Simulation summary

| Compound | Symmetry | Functional | Result |
|---|---|---|---|
| Ti3NbZn | C2/m | DFT (r2SCAN) | states at the Fermi level per eV per atom of its element (Ti 3d) 1.02; states at the Fermi level per eV per atom of its element (Nb 4d) 0.73; states at the Fermi level per eV per atom of its element (Zn 3d) 0.016 |
| BiAuPtPd | #216 | DFT (r2SCAN) | states at the Fermi level per eV per atom of its element (Pd 4d) 0.32; states at the Fermi level per eV per atom of its element (Pt 5d) 0.41; states at the Fermi level per eV per atom of its element (Au 5d) 0.13; states at the Fermi level per eV per atom of its element (Bi 6s) 0.16; states at the Fermi level per eV per atom of its element (Bi 6p) 0.41 |
| AuPd₄V | #47 | DFT (r2SCAN) | states at the Fermi level per eV per atom of its element (V 3d) 1.39; states at the Fermi level per eV per atom of its element (Pd 4d) 0.36; states at the Fermi level per eV per atom of its element (Au 5d) 0.16 |
| GaCuZr | #194 | DFT (r2SCAN) | states at the Fermi level per eV per atom of its element (Zr 4d) 0.42; states at the Fermi level per eV per atom of its element (Cu 3d) 0.059; states at the Fermi level per eV per atom of its element (Ga 4s) 0.005; states at the Fermi level per eV per atom of its element (Ga 4p) 0.094 |
| SrPdPt2Ga4 | R-3m | DFT (r2SCAN) | states at the Fermi level per eV per atom of its element (Sr 4d) 0.25; states at the Fermi level per eV per atom of its element (Pd 4d) 0.20; states at the Fermi level per eV per atom of its element (Pt 5d) 0.23; states at the Fermi level per eV per atom of its element (Ga 4s) 0.056; states at the Fermi level per eV per atom of its element (Ga 4p) 0.24 |
| TaZr₂Hf₃N₆ | #12 | DFT (r2SCAN) | states at the Fermi level per eV per atom of its element (Hf 5d) 0.37; states at the Fermi level per eV per atom of its element (Zr 4d) 0.59; states at the Fermi level per eV per atom of its element (Ta 5d) 0.77; states at the Fermi level per eV per atom of its element (N 2p) 0.11 |
| Ag3Br3F | Cmcm | r2SCAN+rVV10 | states at the Fermi level per eV per atom of its element (Ag 4d) 0.46; states at the Fermi level per eV per atom of its element (Br 4p) 0.62; states at the Fermi level per eV per atom of its element (F 2p) 0.15 |
| Ga₃MnLa₃ | #12 | DFT (r2SCAN) | states at the Fermi level per eV per atom of its element (La 5d) 0.81; states at the Fermi level per eV per atom of its element (La 4f) 0.075; states at the Fermi level per eV per atom of its element (Mn 3d) 0.33; states at the Fermi level per eV per atom of its element (Ga 4s) 0.018; states at the Fermi level per eV per atom of its element (Ga 4p) 0.42 |